Simulation summary

Crystal & Symmetry & Case & Theory & Result & measured \\
\hline
wurtzite magnesium telluride & - & - & DFT-PBEsol & elastic constant C33 56.34 GPa; elastic constant C44 9.79 GPa; Poisson's ratio (Hill average) 0.362; longitudinal speed of sound in a polycrystal 3.684 km/s; transverse speed of sound in a polycrystal 1.713 km/s; elastic Debye temperature 178.5 K & - \\
platinum ditelluride & P-3m1, no. 164 & - & SCAN & density of states within about 0.2 eV of the Fermi level 0.395 states/eV per atom; mean Fermi velocity 6.049 10⁵ m/s & - \\
ZrSnSe$_4$ (zirconium tin selenide) & - & ultrathin sheet, under an in-plane biaxial strain of -2.4% & DFT-PBEsol & density of states within about 0.2 eV of the Fermi level 0.196 states/eV per atom; energy relative to the unstrained cell 11.40 meV/atom; mean in-plane stress, positive in tension -1.928 N/m & - \\
ordered In$_{0.25}$Ga$_{0.75}$Te & P3m1, no. 156 & uniaxially strained by +0.5% along [1-100] & TASK & calculated smallest direct gap 1.163 eV & - \\
ZnSnO$_2$ (zinc tin oxide) & P4mm, no. 99 & at 2 GPa & PET-OMat-S+D3(BJ) (machine-learned potential) & volume 15.3 Å³ per atom & - \\
Rb$_2$TlCr$_3$F$_{12}$ (rubidium thallium chromium fluoride) & R-3m, no. 166 & - & DFT-r2SCAN & largest spin moment on one atom 2.860 μB & - \\
lutetium(III) fluoride & P-3m1, no. 164 & uniaxially strained by -2.4% along [0001] & SevenNet-0 (machine-learned potential) & lowest optical phonon at the zone centre (negative if imaginary) 103.9 cm⁻¹ & - \\
hcp palladium & P6$_3$/mmc, no. 194 & - & PET-OMAD-S (machine-learned potential) & shear modulus (Hill average) 34.23 GPa; Young's modulus (Hill average) 97.03 GPa; elastic constant C11 254.2 GPa; elastic constant C12 202.8 GPa; elastic constant C13 141.1 GPa; elastic constant C33 285.2 GPa & Pd (Fm-3m): shear modulus = 44.1 GPa (polycrystal, 293 K), Young's modulus = 117 GPa (cold worked) \\